* PbSiO4 in I41/amd: DFT-r2SCAN theoretical band gap 0.89 eV
* La2O2Se in P-3m1, trigonal: DFT-HSE06 theoretical band gap 3.40 eV
* MgGa2N2 in P6_3/mmc, hexagonal: DD-r2SCANH with spin-orbit coupling theoretical band gap 2.93 eV
* K2Zn3SiAs4 in C222, orthorhombic: DFT-HSE06 theoretical band gap 0.97 eV
* SrTa2Cl12 in P-4, tetragonal: DFT-HSE06 theoretical band gap 4.06 eV
* LuAcS3 in Pnma, orthorhombic: an optimally tuned hybrid with spin-orbit coupling theoretical band gap 1.96 eV
* Li2TaSbO6 in P-1, triclinic: DFT-HSE06 theoretical band gap 4.99 eV
* Li2SO4 in I-42m, tetragonal: DFT-PBEsol theoretical band gap 6.20 eV
* CuNb3O8 in P2_1/c, monoclinic: DFT-HSE06 theoretical band gap 1.76 eV [experimental value: band gap 1.3 eV (300 K)]
* Cr2UO6 in P-31m, trigonal: DFT-HSE06 theoretical band gap 2.73 eV
* SrMgBiSb in P4/nmm: r2SCAN+rVV10 theoretical band gap 0.00 eV
* Cu3GaTe2I2 in P-4m2, tetragonal: DFT-HSE06 theoretical band gap 1.30 eV
* NaSH in P6_3mc, hexagonal: r2SCAN+rVV10 theoretical band gap 3.61 eV
* SrCrO3 in P4/mmm, tetragonal: DFT-HSE06 theoretical band gap 2.01 eV
* MgPoF6 in R-3, rhombohedral: DFT-r2SCAN theoretical band gap 5.80 eV
* Ag2TaNbO6 in P21/c: DFT-r2SCAN theoretical band gap 2.12 eV
* HgCl·H2O in C2, monoclinic: DD-r2SCANH with spin-orbit coupling theoretical band gap 5.23 eV
* Sr3GeNb2O10 in Cmcm: DFT-HSE06 theoretical band gap 2.82 eV
* Tl3SI in R3c, rhombohedral: r2SCAN+rVV10 theoretical band gap 1.27 eV
* RbNb(PO4)2 in C2/c, monoclinic: DFT-r2SCAN theoretical band gap 3.25 eV
* Na2ZnNCl in P4/mmm: DFT-HSE06 theoretical band gap 2.26 eV
* NbP5O15 in C2, monoclinic: DFT-r2SCAN theoretical band gap 2.75 eV
* PbSnI4 in Pmm2: rev-vdW-DF2 theoretical band gap 1.30 eV
* LiGa(CN2)2 in C2/m, monoclinic: DFT-HSE06 theoretical band gap 3.74 eV